Calculated properties

Task: estimate the HISS result for O interstitial (O_i) near the interface, o-Hf0.5Zr0.5O2(100) on a-SiO2 (0.8 Å into the amorphous SiO2 from interface 2, bonded to 1 O + 1 Si at charge +2, bonded to 1 Hf + 2 Si at charge -2) (remark: one site in one model; a metastable level in HSE06; not converged with the cell's size; the same calculation in HSE06 missed its lab check).
Answer: trap energy above the o-Hf0.5Zr0.5O2 valence band maximum, -1/-2 transition 2.84 eV